Ag3 Ca1 Sr2(10-10) slab [No. 164], 13.9 Å thick film by LDA (remark: doubtful: it includes the strain energy of another functional's geometry) => surface energy σ 0.90 J/m^2
scheelite-type LuPO4(001) slab, 13.7 Å thick film by HSE06 => ionization potential 8.44 eV